* AuCrS2 (space group R-3m, #166): r2SCAN+rVV10 largest local moment 2.72 μB, saturation magnetic polarisation Js 0.00 T, E(lowest non-FM order) − E(FM) -6 meV per magnetic atom
* ScBC3 (space group Pmc21, #26): PBE V/N 9 Å^3/atom